Computed values

| formula | space group | system | method | remark | result | measured |
|---|---|---|---|---|---|---|
| trigonal Mg$_{2}$Hf$_{3}$TiCo$_{2}$Ni$_{4}$Sb$_{6}$ | P3m1 | - | r2SCAN meta-GGA | - | shear modulus of elasticity 76 GPa; modulus of elasticity 189 GPa | - |
| CdZnInOF₅ | #35 | - | r2SCAN+rVV10 | - | m*$_{DOS}$,e 0.38 m₀; hole density-of-states effective mass 4.65 m₀; smallest splitting between the lowest and next conduction bands near the conduction band minimum 2.14 eV; m*$_{e}$ along the lightest axis 0.34 m₀; largest principal value of the conduction-band effective mass tensor 0.43 m₀; energy of the lowest opposite-spin conduction state above the conduction band minimum 0.00 eV | - |
| tetragonal Be$_{2}$Si$_{5}$N$_{8}$(001) surface | P$\bar{4}$2m | - | r2SCAN meta-GGA | - | surface energy per unit area 2.83 J/m^2 | - |
| Sn2S3 | R-3m | - | r2SCAN+rVV10 | - | heat of formation -0.45 eV per atom | Sn2S3 (orthorhombic, Pnma): formation enthalpy = -263.6 kJ/mol (298 K) |
| tetragonal Ag$_{2}$Zn$_{2}$ThSiO$_{4}$(AsO$_{4}$)$_{2}$(110) surface | I4$_{1}$/acd | - | r2SCAN meta-GGA | - | surface energy per unit area 0.86 J/m^2 | - |
| tetragonal Ni$_{2}$AlSi$_{3}$ | P$\bar{4}$m2 | - | r2SCAN meta-GGA | - | average volume per atom 13.2 Å3/atom | - |
| tetragonal KBeN | I4/mmm | - | r2SCAN meta-GGA | - | bulk elastic modulus 33 GPa | - |
| hexagonal MoCrC$_{2}$(10$\bar{1}$1) surface | P$\bar{6}$m2 | treated as non-magnetic | r2SCAN meta-GGA | - | surface energy per unit area 3.12 J/m^2 | - |
| tetragonal LiAlSiS$_{4}$ | I$\bar{4}$ | - | HSE06 hybrid DFT | - | computed bandgap energy 4.45 eV | - |
| monoclinic K$_{2}$LiVO$_{4}$ | P2$_{1}$/c | temperature: 300 | r2SCAN meta-GGA | - | LTC in the direction of easiest heat flow at 300 K from the phonon Boltzmann equation at the r2SCAN level 0.86 W/m·K; isotopically pure average lattice thermal conductivity at 300 K (r2SCAN, BTE) 0.78 W/m·K; proportion of heat-carrying phonon scattering due to four-phonon interactions in an r2SCAN BTE calculation at 300 K 29.0 %; Λ$_{50}$ at 300 K (phonon BTE, r2SCAN) 2.4 nm; κ$_{lat}$ along the a axis at 300 K from the phonon Boltzmann equation in r2SCAN 0.85 W/m·K; b-axis κ$_{l}$ at T = 300 K obtained by solving the BTE with the r²SCAN functional 0.86 W/m·K | - |
| cubic ScIrTe | F$\bar{4}$3m | - | r2SCAN meta-GGA | - | net magnetization 0.00 μB/atom | - |
| AcNbO4 | I41/a | - | r2SCAN meta-GGA | - | heat of formation -3.42 eV per atom | - |
| monoclinic In$_{3}$SbTe$_{3}$(001) surface | Cm | - | r2SCAN+rVV10 | may be polar | surface energy per unit area 0.49 J/m^2 | - |
| BaCa2Bi3 | P4/mmm | - | rev-vdW-DF2 | - | heat of formation -0.81 eV per atom | - |
| monoclinic SnWO$_{4}$ | C2/c | - | MPB, on r2SCAN with the gap of HSE06 | - | minimum pitch between two waveguides at 450 nm 516 nm | - |
| monoclinic Li$_{5}$CuO$_{3}$ | Pm | treated as non-magnetic | r2SCAN+U | - | average volume per atom 8.6 Å3/atom | - |
| rhombohedral InGeTe$_{2}$(11$\bar{2}$6) surface | R$\bar{3}$m | - | r2SCAN+rVV10 | - | vacuum work function 4.42 eV | - |
| hexagonal LiIrTe | P6$_{3}$/mmc | - | r2SCAN+rVV10 | - | heat of formation 0.01 eV per atom | - |
| trigonal TiTaVC$_{3}$ | P3m1 | - | r2SCAN meta-GGA | - | shear modulus of elasticity 219 GPa; modulus of elasticity 529 GPa | - |
| ZnGa2ZrN4 | Pc | - | r2SCAN meta-GGA | - | net magnetization 0.00 μB/atom | - |
| cubic CuNi$_{2}$O$_{4}$(310) surface | Fd$\bar{3}$m | - | r2SCAN meta-GGA | - | vacuum work function 5.73 eV | - |
| rhombohedral CaHgO$_{2}$ | R$\bar{3}$m | - | r2SCAN meta-GGA | - | ρ$_{calc}$ 6.56 g/cm^3; signed distance to the hull of all other phases (positive above) -110 meV/atom; atomization energy per atom 3.98 eV per atom | - |
| Cd2InSbTe2 | Pmn21 | - | r2SCAN+rVV10 | - | shear modulus of elasticity 16 GPa; modulus of elasticity 43 GPa | - |
| trigonal YSc$_{2}$N$_{3}$ | P$\bar{3}$m1 | - | HSE06 hybrid DFT | - | computed bandgap energy 0.90 eV | - |
| Hf2TeSe | P-6m2 | - | r2SCAN+rVV10 | - | heat of formation -1.06 eV per atom | - |
| monoclinic Li$_{6}$Hf$_{2}$Zr$_{5}$TiNi$_{8}$In$_{6}$Pb$_{2}$ | Cm | temperature: 300, bands: hse06, carriers: electrons, doping: 19 | derived from AMSET without the carriers' screening of phonons (r2SCAN's bands fitted to HSE06's, with spin-orbit coupling), and from the phonons' Boltzmann equation (r2SCAN) | - | zT_max (n-type, 300 K, calculated κ$_{lat}$) 0.30 | - |
| π-SnSe | - | temperature: 300 | r2SCAN meta-GGA | - | LTC in the direction of easiest heat flow at 300 K from the phonon Boltzmann equation at the r2SCAN level 0.62 W/m·K; isotopically pure average lattice thermal conductivity at 300 K (r2SCAN, BTE) 0.62 W/m·K; proportion of heat-carrying phonon scattering due to four-phonon interactions in an r2SCAN BTE calculation at 300 K 6.3 %; Λ$_{50}$ at 300 K (phonon BTE, r2SCAN) 38.7 nm; κ$_{lat}$ along the a axis at 300 K from the phonon Boltzmann equation in r2SCAN 0.62 W/m·K; b-axis κ$_{l}$ at T = 300 K obtained by solving the BTE with the r²SCAN functional 0.62 W/m·K | SnSe (Pnma): thermal conductivity = 1 W/(m K) (polycrystal, 300 K, total) |
| monoclinic CdAl$_{3}$SiN$_{5}$ | P2$_{1}$ | - | r2SCAN+rVV10 | - | net magnetization 0.00 μB/atom | - |
| trigonal Nb$_{3}$TeIBr$_{3}$Cl$_{3}$ | P3m1 | - | r2SCAN+rVV10 | - | average volume per atom 26.9 Å3/atom | - |
| Ba11Cd6Sb12 | C2/m | - | r2SCAN+rVV10 | - | ρ$_{calc}$ 5.78 g/cm^3; signed distance to the hull of all other phases (positive above) -2 meV/atom; atomization energy per atom 3.32 eV per atom | - |
| orthorhombic Nd$_{4}$Zn$_{12}$PbSnGe$_{4}$(010) surface | Pmm2 | - | r2SCAN meta-GGA | - | vacuum work function 3.81 eV | - |
| orthorhombic NaScTi$_{2}$O$_{6}$ | Pmc2$_{1}$ | - | PBE0 | - | computed lowest direct bandgap 5.35 eV; ρ$_{calc}$ 4.16 g/cm^3; signed distance to the hull of all other phases (positive above) 15 meV/atom | - |